[r2SCAN+rVV10] monoclinic (P21/c) ZrO2 with La on 6.25% of the cation sites and compensating vacancies on 1.56% of the O sites, clamped to the polar phase's (001) plane at -1% biaxial strain, in its own lowest orientation, one quasi-random Zr30La2O63 cell (remark: not checked against measurements): relative energy (polar Pca2_1 film = 0) = -3.6 meV per formula unit
[r2SCAN meta-GGA] vacancy-compensated La-doped Pca2₁ HfO₂, La on 6.25% of cation sites and vacancies on 1.56% of O sites, epitaxially strained to the (111) plane of the polar phase at -1% biaxial strain, in its own lowest-energy orientation, single Hf₃₀La₂O₆₃ SQS (remark: not checked against measurements): relative energy (polar Pca2_1 film = 0) = 0.0 meV per formula unit